Calculated properties

crystal & case & theory & remark & result \\
\hline
Mo at the Σ27 (115)[1-10] symmetric tilt grain boundary in fcc Cu & one solute atom per 1.00 nm² & DFT-r2SCAN & not checked against measurements & surface binding energy of the solute relative to a substitutional site in bulk Cu, negative for binding, at the most stable site on either fracture surface -0.19 eV \\
Mn solute atom at a CSL interface of Cu(111) and Mo(110) & areal solute density 1/1.11 nm⁻², commensurate 10:8 surface cells, θ = 5.3°, ε(Mo) = 0.3%, -1.7% & DFT-r2SCAN & not checked against measurements; an idealized interface, with no sites tried inside the Mo; the conductor would break within itself first & E$_{seg}$,FS (solute, bulk Cu substitutional site to Cu fracture surface, negative if bound) -0.13 eV \\